First-principles data

| Formula | Symmetry | System | Functional | Work function [eV] |
|---|---|---|---|---|
| tetragonal HfScN2(001) surface | P4/mmm, no. 123 | HfN termination above ScN | DFT (r2SCAN) | 1.88 |